DFT results

Crystal	System	Method	Remark	Result
unmodified (-111) face of monoclinic-phase ZrO<sub>2</sub>	reaction Zr* + H(Me2amd)(g) → Zr(Me2amd)* + H* (on O) (Me2amd = N,N'-dimethylacetamidinate) at a top Zr atom (originally bonded to 6 O), surface unit cell of 1.33 nm²	r²SCAN+rVV10	not checked against measurements	reaction energy of the ligand uptake step -2.08 eV
clean W(110) surface	reaction HfCp(NMe2)3 → Hf(C5H5)(NMe2)2* + NMe2* (HfCp(NMe2)3 = (cyclopentadienyl)tris(dimethylamido)hafnium) at a full inhibitor layer of pyrrole (bound by pyrrole → C4H4N* + ½ H2; 4.7 per nm²), less one molecule per cell,, 1.48 nm² surface unit cell	r²SCAN+rVV10	not checked against measurements; from a constrained structure, not a true saddle; the inhibitors move aside, over an unknown barrier	apparent activation energy relative to the separated reactants 1.67 eV; surface reaction barrier starting from the adsorbed state 2.86 eV; increase in TS energy caused by the inhibitor, relative to the uninhibited surface, each at its best site 4.64 eV
the reaction SiH3I* → SiH2I* + H* on Si-terminated CoSi2(111)	-	RPBE//rev-vdW-DF2	not checked against measurements	ΔE<sub>rxn</sub> (species adsorbed separately) -0.91 eV
HfO<sub>2</sub> with the monoclinic P21/c structure, Mg acceptors on 6.25% of the cation sublattice, O-site vacancies (3.12%) providing charge compensation	polar-phase (001) in-plane lattice, ε<sub>∥</sub> = +2%, this phase in its lowest-energy epitaxial orientation, single quasirandom Hf<sub>30</sub>Mg<sub>2</sub>O<sub>62</sub> supercell	r2SCAN	not checked against measurements	shortest axis of the pseudocubic unit cell 5.119 Å; intermediate pseudocubic lattice parameter 5.135 Å; longest pseudocubic lattice parameter 5.324 Å
amorphous In-Ga-Zn oxide (In:Ga:Zn = 3:1:1)	O atom (neighbours Zn at 1.96 Å (which has 4 O), Zn at 2.03 Å (4 O), In at 2.22 Å (4 O), In at 2.23 Å (5 O); 2.38 Å from the defect) at interstitial H (charge -1; as H on metal; nearest metals In at 1.9 Å, In at 2.0 Å, In at 2.7 Å, Zn at 2.9 Å and In at 3.2 Å)	r2SCAN	such values missed their lab check; a learned potential made the glass; usually not the lowest form at this charge; includes a lasting rearrangement of the glass	electric quadrupole coupling constant C_Q of the O-17 nucleus -2.80 MHz; quadrupole asymmetry parameter η 0.57
gas-phase reaction WCl5(OSiMe3) → WCl5 + OSiMe3	-	a collision-limit estimate on r²SCAN-D4//PBE0-D3(BJ)	not checked against measurements; spin-orbit coupling is treated only roughly	log10 of the upper-bound first-order rate constant (s⁻¹) in the high-pressure limit at 200 °C -18.6; log10 of the upper-bound first-order rate constant (s⁻¹) in the high-pressure limit at 300 °C -11.9; log10 of the upper-bound first-order rate constant (s⁻¹) in the high-pressure limit at 400 °C -7.2
amorphous SiO2 with 4.1 OH per nm², carrying the product of O-H* + MoOF4 → O-MoOF3* + HF	reaction MoOF3* + H2 → MoHF3(OH)*, 1.45 nm² cell, gas at 10 Pa	transition-state theory on r²SCAN+rVV10	not checked against measurements; one patch of a glass that a learned potential made; the slab has a lower form; with estimated vibrations	log10 of the pre-exponential factor for the reaction from the adsorbed state in s⁻¹ at 250 °C 9.6; base-10 logarithm of the unimolecular rate constant from the adsorbed state in s⁻¹ at 250 °C -12.2
clean Cu(111) surface	surface Cu atom (bonded to H and 9 Cu, and to Si of the adsorbate; 0.1 Å above the adsorbate-free surface's top heavy atom) beside reacted SiH3Cl (split into ClH2Si (on Cu) and H (on Cu)), at a coverage of 1.14/nm²	r²SCAN ΔSCF on r²SCAN+rVV10 geometries	its lab check passed, but had no case like this; other products may be lower	Cu 2p3/2 core-electron binding energy (CEBE) from E<sub>F</sub> on a scale anchored to one measured line 933.09 eV; Cu 2p3/2 BE shift from the substrate signal 0.29 eV; Cu 2p3/2 CLS in the initial-state approximation, relative to the substrate peak 0.37 eV; final-state term of ΔE<sub>B</sub>(Cu 2p3/2) relative to the substrate peak -0.08 eV